DFT results

Within Boltzmann equation in r²SCAN+U, NbMnLaCaO6 (P21, monoclinic) (temperature: 300) is found to have an average phonon linewidth-to-frequency ratio at 300 K from the Boltzmann transport equation with r2SCAN+U of 3.50 % and a wave-like tunneling fraction of the lattice thermal conductivity at 300 K from the Boltzmann transport equation with r2SCAN+U of 22.33 %. Ti7MnSr5Ba3O24 (Cm, monoclinic) was studied in Boltzmann equation in r²SCAN+U, where its average phonon linewidth-to-frequency ratio at 300 K from the Boltzmann transport equation with r2SCAN+U equals 4.03 %. Within Boltzmann equation in r²SCAN+U, alpha-Fe2O3 (R-3c, rhombohedral) (temperature: 300) is found to have an average phonon linewidth-to-frequency ratio at 300 K from the Boltzmann transport equation with r2SCAN+U of 1.82 % and a wave-like tunneling fraction of the lattice thermal conductivity at 300 K from the Boltzmann transport equation with r2SCAN+U of 3.24 %. Within Boltzmann equation in r²SCAN+U, CuMn2O4 (P4332) (temperature: 300) is found to have an average phonon linewidth-to-frequency ratio at 300 K from the Boltzmann transport equation with r2SCAN+U of 2.04 % and a wave-like tunneling fraction of the lattice thermal conductivity at 300 K from the Boltzmann transport equation with r2SCAN+U of 11.05 %. Within Boltzmann equation in r²SCAN+U, VNiLiO4 (P4322, tetragonal) (temperature: 300) is found to have an average phonon linewidth-to-frequency ratio at 300 K from the Boltzmann transport equation with r2SCAN+U of 2.31 % and a wave-like tunneling fraction of the lattice thermal conductivity at 300 K from the Boltzmann transport equation with r2SCAN+U of 9.02 %. BaSm2CoO5 (Imm2) (temperature: 300) was studied in Boltzmann equation in r²SCAN+U, where its average phonon linewidth-to-frequency ratio at 300 K from the Boltzmann transport equation with r2SCAN+U equals 5.02 % and its wave-like tunneling fraction of the lattice thermal conductivity at 300 K from the Boltzmann transport equation with r2SCAN+U equals 20.35 %. Within Boltzmann equation in r²SCAN+U, Cu7LaO12 (Im-3, cubic) (temperature: 300) is found to have an average phonon linewidth-to-frequency ratio at 300 K from the Boltzmann transport equation with r2SCAN+U of 0.90 %. TiNi2O4 (Fd-3m, cubic) (temperature: 300) was studied in Boltzmann equation in r²SCAN+U, where its average phonon linewidth-to-frequency ratio at 300 K from the Boltzmann transport equation with r2SCAN+U equals 1.26 % and its wave-like tunneling fraction of the lattice thermal conductivity at 300 K from the Boltzmann transport equation with r2SCAN+U equals 2.32 %. Within Boltzmann equation in r²SCAN+U, CrP2O7 (P21/c, monoclinic) (temperature: 300) is found to have an average phonon linewidth-to-frequency ratio at 300 K from the Boltzmann transport equation with r2SCAN+U of 1.84 % and a wave-like tunneling fraction of the lattice thermal conductivity at 300 K from the Boltzmann transport equation with r2SCAN+U of 13.05 %. Mo2Cu3O9 (Pnma, orthorhombic) was studied in Boltzmann equation in r²SCAN+U, where its average phonon linewidth-to-frequency ratio at 300 K from the Boltzmann transport equation with r2SCAN+U equals 12.58 %. V2MnO5 (Cmcm, orthorhombic) (temperature: 300) was studied in Boltzmann equation in r²SCAN+U, where its average phonon linewidth-to-frequency ratio at 300 K from the Boltzmann transport equation with r2SCAN+U equals 2.90 % and its wave-like tunneling fraction of the lattice thermal conductivity at 300 K from the Boltzmann transport equation with r2SCAN+U equals 8.41 %.